Computed values

According to optB88-vdW//rev-vdW-DF2, the reaction Ru(hfac)2(CO)2* → Ru(hfac)2(CO)* + CO* on Ru(0001) precovered with 12.6 Si per nm² (1.59 nm² cell, hfac: hexafluoroacetylacetonate) (remark: the same calculation in rev-vdW-DF2 missed its lab check on clean surfaces' barriers; the layer has a lower arrangement that the search missed; the surface itself rearranges; the search may have missed a lower arrangement of the layer; it binds differently on the clean surface) has an energy of the transition state less that on the clean surface, both relative to the gas of 2.64 eV.
At the optB88-vdW//rev-vdW-DF2 level, the dissociation of adsorbed Ni(CH2CHCH2)2 into adsorbed Ni(CH2CHCH2)(CH2CHCH) and H on Al/Ni-terminated NiAl(110) at a preadsorbed Ni coverage of 22.4 nm⁻² (supercell area of 0.94 nm²) (remark: the same calculation in rev-vdW-DF2 missed its lab check on clean surfaces' barriers; the surface itself rearranges; it binds differently on the clean surface) shows an energy of the transition state less that on the clean surface, both relative to the gas of -2.26 eV.
At the RPBE//rev-vdW-DF2 level, the reaction Rh(C2H4)2(Cp)* + O* → Rh(cyclo[CCHCHCHCH])(C2H4)2* + OH* on Rh(211) precovered with 7.9 O per nm² (supercell area of 1.78 nm²) (remark: the layer rearranges into a higher form than its reference, and a lower one may exist; the clean surface's cell may differ in width) shows an energy of the transition state less that on the clean surface, both relative to the gas of 2.79 eV.
According to r²SCAN+rVV10//rev-vdW-DF2, bond scission in HCOOH* to give HCO* and OH* on Mo(110) with a pre-existing (CH3)3CN adlayer of density 2.9 nm⁻² (supercell area of 1.75 nm²) (remark: the same calculation in rev-vdW-DF2 missed its lab check on clean surfaces' barriers; the clean surface's cell may differ in width) has an energy of the transition state less that on the clean surface, both relative to the gas of 0.46 eV.
According to r²SCAN+rVV10//rev-vdW-DF2, the reaction Si2Cl6* → SiCl2SiCl3* + Cl* on Ni/Si-terminated NiSi(111) precovered with 0.6 iPr-dad per nm² (1.54 nm² cell, iPr-dad: 1,4-diisopropyl-1,4-diazabutadiene) (remark: the same calculation in rev-vdW-DF2 missed its lab check on clean surfaces' barriers; the clean surface's cell may differ in width) has an energy of the transition state less that on the clean surface, both relative to the gas of -0.01 eV.
According to r²SCAN+rVV10//rev-vdW-DF2, the reaction Co(CO)3(NO)* → Co(CO)3* + NO* on Al/Co-terminated CoAl(110) precovered with 3.3 C2H5 per nm² (0.91 nm² cell) (remark: the same calculation in rev-vdW-DF2 missed its lab check on clean surfaces' barriers; the barrier may be too high, as the path starts above the reactants' lowest state; the energy of spin polarization is rev-vdW-DF2's; the program warned about an electronic state; the slab's lower magnetic state isn't used; the clean surface's value is doubtful) has an energy of the transition state less that on the clean surface, both relative to the gas of 0.55 eV.
According to r²SCAN+rVV10//rev-vdW-DF2, the reaction Ru(C6H6)(chd)* → Ru(cyclo[CH2CHCHCHCHCH])(C6H6)* + H* on Al-terminated RuAl(100) precovered with 16.1 H per nm² (1.61 nm² cell, chd: 1,3-cyclohexadiene) (remark: the same calculation in rev-vdW-DF2 missed its lab check on clean surfaces' barriers; DFT didn't follow the whole path; it binds differently on the clean surface) has an energy of the transition state less that on the clean surface, both relative to the gas of -0.16 eV.
According to optB88-vdW//rev-vdW-DF2, the reaction Si3H8* → SiH3SiH2* + SiH3* on Si-terminated TaSi2(10-12) precovered with 7.9 Br per nm² (1.53 nm² cell) (remark: the same calculation in rev-vdW-DF2 missed its lab check on clean surfaces' barriers; the layer has a lower arrangement that the search missed; the surface itself rearranges; the layer rearranges into a higher form than its reference, and a lower one may exist; may include a further rebuilding of the surface; only an estimate, as no saddle converged; it binds differently on the clean surface; the clean surface's value is doubtful) has an energy of the transition state less that on the clean surface, both relative to the gas of 3.04 eV.
At the RPBE//rev-vdW-DF2 level, the reaction Rh(CH2CHCH2)(CO)2* → Rh(CH2CCH2)(CO)2* + H* on Si-terminated MnP-type RhSi(011) (axes b < a < c) precovered with 3.8 CH2CHCH2 per nm² (supercell area of 1.58 nm²) (remark: the layer has a lower arrangement that the search missed; the surface itself rearranges; the barrier may be too low, as DFT didn't follow the whole path) shows an energy of the transition state less that on the clean surface, both relative to the gas of 1.77 eV.
At the RPBE//rev-vdW-DF2 level, the reaction Si3H8* → SiH3SiHSiH3* + H* on Si-terminated tetragonal WSi2(112) precovered with 12.9 O per nm² (1.24 nm² cell) (remark: the surface itself rearranges; may include a further rebuilding of the surface; it binds differently on the clean surface) shows an energy of the transition state less that on the clean surface, both relative to the gas of 1.16 eV.
According to r²SCAN+rVV10//rev-vdW-DF2, SiCl4* → SiCl3* + Cl* on Co/Si-terminated CoSi(100) with 2.6 acac per nm² (1.56 nm² cell, acac: acetylacetonate) (remark: the same calculation in rev-vdW-DF2 missed its lab check on clean surfaces' barriers; the slab's lower magnetic state isn't used; it binds differently on the clean surface; the clean surface's cell may differ in width) has an energy of the transition state less that on the clean surface, both relative to the gas of 1.40 eV.
According to optB88-vdW//rev-vdW-DF2, N2H4* dissociation to NH2NH* and H* on the Ir(111) surface with 1.9 preadsorbed EtCp ligands per nm² (supercell area of 1.61 nm²) (remark: the same calculation in rev-vdW-DF2 missed its lab check on clean surfaces' barriers; the clean surface's cell may differ in width) has an energy of the transition state less that on the clean surface, both relative to the gas of 0.44 eV.